Simulation summary

We ran r2SCAN+rVV10//rev-vdW-DF2 on the reaction CHCHCO* + O* → CCHCO* + OH* on Ru(0001) (remark: not checked against measurements) and found that its ΔE_r (each adsorbed species calculated separately) is 0.57 eV.
We ran TASK on an O vacancy near the interface of Al2O3 on GaN(0001) (1.1 Å into the amorphous Al2O3 from interface 2, the N face, (000-1), of GaN against Al2O3, at a site bonded to 3 Al) (remark: one site in one model; the defect moves or rebonds away from this site; not converged with the cell's size; the same calculation in HSE06 missed its lab check) and found that its disproportionation energy U_eff for 2 D^q → D^(q+1) + D^(q−1), q = -1 is 0.40 eV.
We ran ωB97M-V//r2SCAN+rVV10 on the reaction Al* + 3 F* + 2 HBr(g) → Al vacancy + AlFBr2(g) + 2 HF(g) at a top Al atom (originally bonded to 5 F) on a-AlF3 (1.39 nm^2 surface supercell) (remark: r2SCAN+rVV10 missed its lab check on which materials etch; one site of one small amorphous model) and found that its energy of the overall reaction per atom removed is 4.63 eV.
We ran DFT (r2SCAN) on an O atom (bonded to 2 In and 2 Ga; 3.59 Å from the defect) at interstitial H (charge -1; as a hydroxyl; nearest metals Ga at 2.5 Å, In at 2.6 Å, Zn at 2.8 Å, Zn at 2.9 Å and In at 3.1 Å) in amorphous InGaZnO4 (remark: not checked against measurements; a learned potential made the glass; it may ionize in a larger cell; metals trap two of the electrons, and in HSE06 such forms are almost never as stable as charge +1; without the cell's charged background, about 0.2 eV higher per unit of positive charge; with the core hole its sign may differ) and found that its initial-state O 1s binding energy relative to the average for oxygen in the defect-free film is 0.15 eV and its initial-state O 1s core-level shift (CLS) from the same atom's binding energy in the pristine structure is 0.00 eV.
When a free-standing (010) film of 7 cation layers cut from β (C2/m) Ga2O3 (indexed on a 12.2 × 3.0 × 5.8 Å cell, bare) is calculated with r2SCAN+rVV10 (remark: not checked against measurements; it may have no barrier to the lower form; only metastable), the effective coordination number (ECoN) of cation layer 7 from the higher-vacuum-level surface is 3.4.
We ran DFT-LDA on tetragonal (P42/nmc) HfO2 with Ga on 12.5% of the cation sites and Nb on 12.5% of the cation sites (stress-free, one quasi-random Hf24Ga4Nb4O64 cell) (remark: the same calculation in r2SCAN+rVV10 missed its lab check; the tetragonal cell is distorted, and is tetragonal only on average; the cell is held, and may deform if free; linear only in small fields) and found that its ε_r^S (static, mean) is 43.1, its smallest principal component of the clamped static dielectric tensor is 18.4, its intermediate principal static dielectric constant at constant strain is 31.1 and its ε_max^S (static, largest principal value) is 79.9.
We ran DFT (r2SCAN) on interstitial H in amorphous Ga-Zn-O with an Ga/Zn atomic ratio of 1/2 (-1 charge state, H–Zn bond lengths 1.61 Å and 1.62 Å, shortest H···O distance 2.69 Å) (remark: a learned potential made the glass; this method's wavenumbers just missed their lab check) and found that its highest harmonic vibrational frequency of H is 1838 cm⁻¹ and its H Bader charge is -0.40 e.
We ran rev-vdW-DF2 on the transition state for diffusion of B into the Ru/Si-terminated CsCl-type RuSi(110) surface (between the most favorable site in the first 2.15 Å below the surface and the most favorable one 2.15–4.3 Å down, 1.4 B atoms/nm²) and found that its vertical offset of B above the highest atoms of the clean substrate is -2.06 Å, its B–Si nearest-neighbour distance is 1.81 Å, its B–Ru nearest-neighbour distance is 1.94 Å and its net Bader charge of B is -0.44 e.
We ran r2SCAN+rVV10 on a free-standing (111) slab of monoclinic (P21/c) Hf0.5Zr0.5O2 with 3 cation layers (alternately stacked Hf and Zr planes, 2 F replacing one O at a coverage of 4 substitution(s) per 49 Å² cell on each face) (remark: not checked against measurements) and found that its (d_1,2 − d_bulk)/d_bulk for cation planes numbered from the surface (mean over both sides of the slab) is 2.9 %.
When Zr on W's site beside O on Se's site in free-standing monolayer 2H-WSe2 is calculated with hybrid DFT (HSE06) (remark: such sites, shapes and spins missed their lab check), the Bader charge of the O atom in charge state -1 is -1.21 e, the M_tot (spin only, q = -2) is 0.0 μ_B, the minimum Zr–O distance for defect charge -2 is 2.14 Å, the Bader charge of the Zr atom in charge state -2 is 1.88 e, the minimum O–W distance for defect charge -2 is 2.04 Å and the Bader charge of the O atom in charge state -2 is -1.21 e.
We ran r2SCAN-D4//ωB97X-D3(BJ) on the gas-phase dissociation Zn(MeCp) → Zn + MeCp (remark: not checked against measurements) and found that its D_0 is 0.64 eV.
We ran PBEsol on rescaled r2SCAN geometries on a freestanding 0.94-nm-diameter nanowire oriented along the [111] direction of molybdenum (Mo) (Im-3m, No. 229) (12 atoms per unit cell) (remark: functionals differ widely on its moments) and found that its g(E_F), electronic density of states per atom at the Fermi level is 1.24 states/(eV atom).
We ran TASK on r2SCAN geometries on heavily B-doped 4H-SiC (P6_3mc) with 6.25% substitution on the Si sublattice (3.0×10²¹ cm⁻³) (dopants: neutral and periodic, site: hexagonal, neighbors: 4 C, lattice: undoped r2SCAN, site symmetry: 3m, SOC: off) (remark: not checked against measurements; another form is close in energy, and other methods may prefer it) and found that its free-hole count per dopant is 1.
When the vanadium interstitial in diamond cubic elemental silicon (Fd-3m, No. 227) is calculated with hybrid DFT (HSE06) (remark: a lower state may be missing; this method missed its lab check), the most positive stable charge is 2 e and the lowest charge state that is stable is 0.00 e.
When a surface Ir atom (bonded to O and 9 Ir, and to O of the adsorbate; 1.1 Å below the adsorbate-free surface's top heavy atom; one of 2 alike) beside intact adsorbed O2 on Ir(111)-(2×2) with 0.25 ML of O in fcc sites (surface concentration Γ = 0.98 nm⁻²) is calculated with r2SCAN ΔSCF on r2SCAN+rVV10 geometries, the E_B(Ir 4f7/2) (E_F = 0, calibrated to one experimental line) is 61.01 eV, the ΔE_B(Ir 4f7/2) relative to the substrate line is 0.20 eV, the Ir 4f7/2 CLS in the initial-state approximation, relative to the substrate peak is 0.11 eV and the final-state contribution to the Ir 4f7/2 core-level shift relative to the substrate peak is 0.09 eV.
When the surface reaction SiH2N(CH3)2(ad) → N(CH3)2(ad) + SiH2(ad) on Si-terminated MoSi2(10-11) (hexagonal phase) is calculated with r2SCAN+rVV10//rev-vdW-DF2 (remark: not checked against measurements; the surface itself rearranges), the ΔE_r (each adsorbed species calculated separately) is -0.05 eV.
When a Cl atom (bonded to Si; accepting 2 H bonds from N; one of 2 alike) of intact adsorbed SiCl4 on NH2/NH-terminated a-Si3N4 (4.3 NH2 nm⁻², 4.3 NH nm⁻²) (surface concentration Γ = 0.86 nm⁻²) is calculated with HSE06 ΔSCF on r2SCAN+rVV10 geometries (remark: its lab check passed, but had no case like this; one small patch, and a learned potential made the glass; the surface is metastable, as it has a lower form; a bond of the surface opens), the Cl 2p3/2 XPS peak position on a binding-energy scale zeroed at the adsorbate-free surface's vacuum level and calibrated with one measured line is 201.93 eV.
We ran ωB97M-V//ωB97X-D3(BJ) on gaseous ZrCl(OH) (name: chloro(hydroxo)zirconium) (remark: a ground state's spin is unsure) and found that its E(anion//anion) − E(anion//neutral) is -0.11 eV.
When an O vacancy in a stack of amorphous HfO2 between W(110) electrodes (1.3 Å from the electrode's outer plane at interface 2, at a site bonded to 1 Hf + 3 W, 8.8×10¹³ per cm²) is calculated with DFT (r2SCAN) (remark: one site in one model), the number of electrons the electrode gains from the defect, from Bader analysis is 1.05 and the minimum W–W separation across the vacancy is 2.69 Å.
When the reaction S (adatom) + Ge (top layer) → S (top layer) + Ge (adatom) (an adatom's exchange into the top layer) on adsorbate-free Ge-terminated Si(001) surface with 2×1 periodicity (periodic surface cell, 2.36 nm²) is calculated with rev-vdW-DF2//r2SCAN+rVV10 (remark: not checked against measurements), the reaction energy (negative = exothermic) is -0.67 eV.
When Al migration by the vacancy mechanism in W2C (P-31m) (on W's site, paired with a vacancy of W, rich limits set by the pure elements or spontaneous vacancies, ignoring other compounds) is calculated with DFT (r2SCAN) (remark: this method missed its lab check; diffusion in real samples may be far faster), the Q with thermal equilibrium vacancies (W-rich limit) is 4.08 eV and the Q with thermal equilibrium vacancies (C-rich limit) is 4.04 eV.
We ran DFT (r2SCAN) on Pd on Ta's site in amorphous Ta36Si14N50 (mean over sites) (remark: not checked against measurements; a learned potential made the glass; the glass settled further at some sites; some hops differ from the host atom's; only 1 site gave a value; sites were chosen for an easy hop of the host's atom) and found that its vacancy binding energy, E_b, with a neighbouring Ta vacancy (positive if attractive) is -0.98 eV and its activation energy of the vacancy hop relative to that of Ta itself (difference in barriers minus vacancy binding) is 0.33 eV.
When HfCl4 adsorbed on dried amorphous SiO2, with strained, exposed Si and 1.4 free OH per nm² (coverage 0.69 per nm², reacted: split into HfCl3 (on O) and Cl (on Si), 1 Hf-Cl bond opened) is calculated with rev-vdW-DF2//r2SCAN+rVV10 (remark: the same calculation in r2SCAN+rVV10 missed its lab check; one small patch, and a learned potential made the glass; the surface is metastable, as it has a lower form; other products may be lower), the adsorption energy of the reacted state relative to the gas-phase molecule (negative if exothermic) is -2.61 eV.
We ran r2SCAN+rVV10 on the etch reaction 1/2 In2O3(s) + 3 CH3COOH(g) → In(CH3COO)3(g) + 1.5 H2O(g) of In2O3 (bulk) (Ia-3) and found that its energy of the overall reaction per atom removed is 0.21 eV.